Computed values

DFT-PBEsol predicts that ordered BaSn0.5Ge0.5 (Amm2, no. 38) has a Poisson's ratio νH in the Hill approximation of 0.272, a longitudinal acoustic velocity (polycrystalline average) of 3.173 km s⁻¹, a shear sound speed (polycrystalline) of 1.776 km s⁻¹ and an elastic Debye temperature θD of 180.1 K.

DFT-PBEsol predicts that Ta2RuAl (Immm, no. 71) has a Poisson's ratio νH in the Hill approximation of 0.296, a longitudinal acoustic velocity (polycrystalline average) of 5.127 km s⁻¹, a shear sound speed (polycrystalline) of 2.759 km s⁻¹ and an elastic Debye temperature θD of 366.4 K.

DFT-PBEsol predicts that Ti4C3N (P4/mmm, no. 123) has a Poisson's ratio νH in the Hill approximation of 0.205, a longitudinal acoustic velocity (polycrystalline average) of 10.32 km s⁻¹, a shear sound speed (polycrystalline) of 6.283 km s⁻¹ and an elastic Debye temperature θD of 967.7 K.

DFT-PBEsol gives Ag3PSe4 (P-43m, no. 215) a Poisson's ratio νH in the Hill approximation of 0.409, a longitudinal acoustic velocity (polycrystalline average) of 3.560 km s⁻¹, a shear sound speed (polycrystalline) of 1.395 km s⁻¹ and an elastic Debye temperature θD of 162.5 K.